{"compound": "SiClF surface species on a TaSi₂(10-12) slab with silicon termination", "method": "rev-vdW-DF2", "closest Si(ads)–Ta(surf) contact [Å]": 2.51, "nearest-neighbour distance from adsorbate Si to surface Si [Å]": 2.59, "F-Si bond length of the adsorbed species [Å]": 1.61, "Si-Cl bond length of the adsorbed species [Å]": 2.07}